Computed values

| Compound | Space group | Theory | Average force constant of the Sb atoms from DFT-PBEsol [N/m] |
|---|---|---|---|
| NdAuSb<sub>2</sub> | P4/nmm | PBEsol, harmonic | 92 |